DFT results

Calculations on WCrZn₂O₆ in P2₁/c with r2SCAN+U shifted to the HSE06 gap yield a refractive index at 589 nm nearly normal to the ab plane of 2.42, a refractive index at 589 nm in a direction 8° from the a axis of 2.73 and an index of refraction along b at a wavelength of 589 nm of 2.75.
Calculations on C₁₆H₁₄O₇ in P1̄ with r2SCAN+rVV10 shifted to the HSE06 gap yield a refractive index at 589 nm in a direction 11° from the a axis of 1.55, a real part of the refractive index at 589 nm with the electric field 30° off the b axis of 1.89 and a principal refractive index at 589 nm (axis inclined 47° to c) of 2.57.
Calculations on PuIn₂AuO₈ in C2/m with r2SCAN shifted to the HSE06 gap yield a refractive index at 589 nm in a direction 12° from the a axis of 2.29, a principal refractive index at 589 nm (axis inclined 19° to c) of 2.56 and an index of refraction along b at a wavelength of 589 nm of 2.71.
Calculations on GaSb₃Se₆ in Cmc2₁ with r2SCAN+rVV10 shifted to the HSE06 gap yield an index of refraction along a at a wavelength of 589 nm of 4.63, an index of refraction along b at a wavelength of 589 nm of 4.10 and a refractive index at 589 nm for light polarized along c of 4.19.
Calculations on C₁₂H₂₀CoN₆O₈S₂ in C2/m with r2SCAN+rVV10 shifted to the HSE06 gap yield an index of refraction along b at a wavelength of 589 nm of 1.52, a refractive index at 589 nm nearly normal to the ab plane of 1.71 and a refractive index at 589 nm in a direction 10° from the a axis of 2.17.
With r2SCAN shifted to the HSE06 gap, we obtain for MnBeTlS₃ in Cmcm an index of refraction along a at a wavelength of 589 nm of 3.46, an index of refraction along b at a wavelength of 589 nm of 3.05 and a refractive index at 589 nm for light polarized along c of 2.88.
With r2SCAN shifted to the HSE06 gap, we obtain for Ru₂ZnSr₃O₉ in P2₁/c an index of refraction along b at a wavelength of 589 nm of 2.72, a refractive index at 589 nm nearly normal to the ab plane of 2.72 and a refractive index at 589 nm in a direction 4° from the a axis of 2.77.
Calculations on RaN in C2/m with r2SCAN+rVV10 shifted to the HSE06 gap yield a principal refractive index at 589 nm approximately along b* of 2.67, a principal refractive index at 589 nm (axis inclined 18° to c) of 3.11 and a refractive index at 589 nm in a direction 20° from the a axis of 3.39.